Simulation summary

compound, system, theory, remark, "E_TS − E_IS, with the adsorbed reactant as initial state [eV]"
reaction Ir(EtCp)(CO)2* → Ir(EtCp)(CO)* + CO* on Ir(111) precovered with 5.6 CO per nm², slab area 1.61 × 10⁻¹⁴ cm² per cell, optB88-vdW//rev-vdW-DF2, the same calculation in rev-vdW-DF2 missed its lab check on clean surfaces' barriers, 0.09